With DFT-PBEsol, we obtain for Ag2Sc3 (I4/mmm) a density of states within about 0.2 eV of the Fermi energy of 1.178 states/eV per atom, a Voigt–Reuss–Hill shear modulus of 33.80 GPa, a VRH-averaged elastic modulus E of 88.18 GPa, an elastic constant C11 of 102.5 GPa, an elastic constant C12 of 63.89 GPa and an elastic constant C13 of 64.21 GPa. Calculations on Co3MoRu3Ta (P-4m2) (+0.75% shear strain between [100] and [001]) with DFT (LDA) yield a density of states within about 0.2 eV of the Fermi energy of 0.916 states/eV per atom, an energy relative to the unstrained structure of 0.483 meV/atom and a tangential stress of 1.619 GPa.